| Crystal | Case | Theory | Mean Bader charge of Zn [e] | Mean Bader charge of Li [e] | Mean Bader charge of O [e] |
|---|---|---|---|---|---|
| nonpolar layered hexagonal ZnO in which the layers are held flat, lithium substitutes for 8.33% of the cations and 4.17% of the oxygen sites are left empty to compensate | zero pressure, one Zn44Li4O46 SQS | r2SCAN+rVV10 | 1.30 | 0.89 | -1.32 |